DD-PBE0 on HSE06 geometries gives the ($\mathrm{F_{i}}$ + $\mathrm{N_{O}}$) complex in cubic indium sesquioxide (charge -1, spin 1/2, about C1 symmetry, nucleus: In with 5 O at 2.12 to 2.27 Å and 1 F at 2.22 Å, 2.57 Å from the atom with the most spin) (remark: a lower, rearranged state exists) a NQCC of ¹¹⁵In of -138 MHz and a spin density integrated over the atom's Voronoi cell of 0.014 electrons.